{"formula": "Rh4Ti3Te4", "sg": "No. 121", "xc": "RPBE", "energy of hydrogen adsorption with the revised Perdew–Burke–Ernzerhof (RPBE) functional [eV]": -0.65}
{"formula": "NiIn", "sg": "C2/m", "case": "slab: large", "xc": "RPBE", "energy of hydrogen adsorption with the revised Perdew–Burke–Ernzerhof (RPBE) functional [eV]": -0.54}
{"formula": "IrPtGe2(101) surface", "sg": "No. 31", "case": "slab: large", "xc": "RPBE", "energy of hydrogen adsorption with the revised Perdew–Burke–Ernzerhof (RPBE) functional [eV]": -0.16, "energy of sulfur adsorption with the revised Perdew–Burke–Ernzerhof (RPBE) functional [eV]": -0.44, "ΔE_H* − ΔE_S* (RPBE) [eV]": 0.29}
{"formula": "SrCa2Ni3(001) surface", "sg": "No. 12", "case": "slab: large", "xc": "RPBE", "energy of hydrogen adsorption with the revised Perdew–Burke–Ernzerhof (RPBE) functional [eV]": -0.48, "DFT-RPBE CO adsorption energy [eV]": -0.40, "ΔE_H* − ΔE_CO* from RPBE [eV]": -0.08}